First-principles data

reaction Zr(CH3NCH2)(N(CH3)2)2(Cp)* → Zr(N(CH3)2)2(Cp)* + CH3NCH2* on Si-terminated ZrSi2(021) (axes c < a < b)
functional: harmonic transition-state theory on r²SCAN+rVV10//rev-vdW-DF2
remark: the same calculation in rev-vdW-DF2 missed its lab check on barriers
decadic logarithm of the forward rate coefficient in s⁻¹ at 200 °C: 0.9
decadic logarithm of the forward rate coefficient in s⁻¹ at 300 °C: 3.0
decadic logarithm of the forward rate coefficient in s⁻¹ at 400 °C: 4.5
log10(k_rev/s⁻¹) at 300 °C, per site at unit coverages: -2.6

thermal ALD of RuSi on Ru/Si-terminated CsCl-type RuSi(110) from RuCp2, then SiH3CH3, doses: 10 Pa for 2 s then 100 Pa for 10 s, with 5 s purges
functional: a mean-field microkinetic model on optB88-vdW//rev-vdW-DF2 (worse than guessing on published processes)
remark: this model missed its lab check; growth from the precursor alone may be false; the model has no sink for the precursor's carbon, so any that stays limits growth; no growth of RuSi, with solid SiC favoured; that may be false, as this functional puts deposition too far uphill; not yet steady
net growth per cycle (GPC) of Ru at 300 °C: 0.00 atoms/nm²
net growth per cycle (GPC) of Si at 300 °C: 0.00 atoms/nm²

F_ad on free-standing ML h-BN
functional: rev-vdW-DF2
remark: not checked against measurements
binding energy of the free neutral atom to the sheet (positive if bound): 2.03 eV

the gas-phase reaction ZrCp(OiPr)3 → ZrCp(OiPr)2 + OiPr
functional: PBE0-D3(BJ)
d_reactant(Zr-O), leaving ligand: 1.935 Å
total Wiberg-Mayer bond order to the leaving ligand: 0.96
k_rel (relaxed force constant) of the bond undergoing dissociation: 322 N/m
net Bader charge on the leaving group in the reactant: -0.65 e
vertical bond dissociation energy, electronic energy only: 484 kJ mol⁻¹

silanol-terminated SiO2 (α-cristobalite, (101) face) with 4.9 single ≡Si–OH sites per nm², N atom (in C9H17N2O3Zr; bonded to 2 C and Zr; accepting an H bond from O; one of 2 alike) of the adsorbed product of the step O-Zr(C5H5)(NMe2)2* + O3 → O-Zr(C5H5)(NMe2)(NMeCH2-OOOH)* (earlier: ZrCp(NMe2)3 binds at O-H and loses NMe2 as HNMe2), θ = 0.61 nm⁻²
functional: r²SCAN+rVV10
remark: the product may have lower forms
N–C bond length: 1.46 Å
N–Zr bond length: 2.13 Å
H···A hydrogen-bond length (accepted from O): 1.57 Å
height above the topmost non-hydrogen atom of the adsorbate-free surface: 2.0 Å

polar Pca2₁ phase of Hf0.5Zr0.5O2 with 6.25 cat.% Ti, biaxially strained (-1%) (111) film, single Hf15Zr15Ti2O64 SQS, coherent polarization reversal through the tetragonal structure
functional: LDA
remark: the same calculation in r2SCAN+rVV10 missed its lab check; real films switch at far lower fields
intrinsic coercive field for forward switching, from the steepest slope of the energy path: 13.7 MV/cm
intrinsic E_c from the steepest slope of the path (backward): 13.2 MV/cm

Pca2₁ Hf0.5Zr0.5O2 with 6.25% Y on cation sites, compensated by vacancies on 1.56% of O sites, (111) layer strained biaxially by -3%, random alloy modelled by a single Hf15Zr15Y2O63 SQS, no domain walls, long axis as 1 and polarization direction as 3, fluorite taken as the nonpolar reference
functional: r²SCAN
remark: not checked against measurements
C44: 82 GPa
C55: 78 GPa
C66: 119 GPa

near-interfacial V_O defect with one H atom added, a-Al2O3 on a-In3GaZn2O8, at a depth of 0.4 Å in amorphous Al2O3 from interface 1
functional: HSE06
remark: one site in one model; a lower structure may be missing; the passivant doesn't stay bonded at the defect; includes a wider rearrangement of the stack; its depth differs with its charge; not checked against measurements
reaction energy for defect passivation using H2 molecules as source or sink of atoms, Fermi level at the middle of the amorphous In3GaZn2O8 band gap (exothermic negative): -1.64 eV

SiH2N(CH3)2* dissociation to SiHN(CH3)2* and H* on C54-phase TiSi2(131) with mixed Si/Ti termination (indexed with a < b < c)
functional: rev-vdW-DF2
remark: not checked against measurements
reaction energy with each species adsorbed separately: -0.04 eV

gas-phase reaction e + Sb(NH2) → Sb⁺ + NH2 + 2e
functional: B2GP-PLYP-D3(BJ)//ωB97X-D3(BJ)
remark: not checked against measurements; a ground state's spin is unsure; an atom's spin-orbit lowering may be too small
thermodynamic threshold energy at 0 K: 10.93 eV

Ru(0001) with a quarter monolayer of atomic oxygen adsorbed at hcp hollows in a (2×2) arrangement, C atom (in C7H9; bonded to 3 C, and to Ru of the surface) of the adsorbed product of the step Ru(EtCp)2 → Ru(EtCp)* + EtCp*, θ = 0.99 nm⁻²
functional: r²SCAN ΔSCF on r²SCAN+rVV10 geometries
remark: not checked against measurements; the product may have lower forms
core-level C 1s binding-energy shift (relative to C bonded to 3 C and Ru in gaseous Ru(EtCp)2, after adding the adsorbate-free surface's work function): -0.44 eV
initial-state part of the C 1s shift (relative to C bonded to 3 C and Ru in gaseous Ru(EtCp)2, after adding the adsorbate-free surface's work function): 1.94 eV
final-state (screening) part of the C 1s shift (relative to C bonded to 3 C and Ru in gaseous Ru(EtCp)2, after adding the adsorbate-free surface's work function): -2.38 eV

otherwise clean AlN(11-20), reaction H* + H* → H2(g) (recombinative desorption) at two bonded surface atoms (Al-H and N-H), 1.07 nm² cell
functional: HSE06-D3(BJ)//r²SCAN+rVV10
remark: r2SCAN+rVV10 missed its lab check on barriers
E_a: 1.57 eV
reverse reaction barrier relative to the adsorbed product state: 0.85 eV

gaseous C5F10O, name: perfluoro(3-methyl-2-butanone)
functional: ωB97X-D3(BJ)
vibrational zero-point energy: 1.756 eV

the gas-phase silylation CoCp(CO)2 + SiH4 → Co(SiH3)(CO)2 + CpH
functional: transition-state theory with Eckart tunneling on ωB97M-V//ωB97X-D3(BJ)
remark: not checked against measurements; needs a change of spin, so may be far slower
triplet-channel log_10(reaction probability per collision) at 100 °C and p → ∞: -26.2
triplet-channel log_10(reaction probability per collision) at 200 °C and p → ∞: -21.2
triplet-channel log_10(reaction probability per collision) at 300 °C and p → ∞: -17.9
triplet-channel log_10(reaction probability per collision) at 400 °C and p → ∞: -15.6

3R-MoS2, Si on the S site, at the 3a Wyckoff position with 3 Mo nearest neighbours, average distance 2.40 Å
functional: HSE06
remark: a lower state may be missing; a further charge may be stable
maximum stable charge state, q_max: 0.00 e

amorphous phase of ZrSiO4, reaction Si-O + H2O → Si-OH + H-O of one molecule with one Si-O bond, for cleavage of an individual 1.64 Å Si–O bond chosen for a low-lying transition state, target Si bearing 4 O, departing O shared by 1 Si and 2 Zr at 100° and 137° to that bond
functional: r²SCAN+rVV10
remark: a learned potential made the glass; other bonds change too; the highest of 2 saddles; the attacked bond doesn't fully break
ZPE(TS) − ZPE(free gas) − ZPE(empty glass): -0.01 eV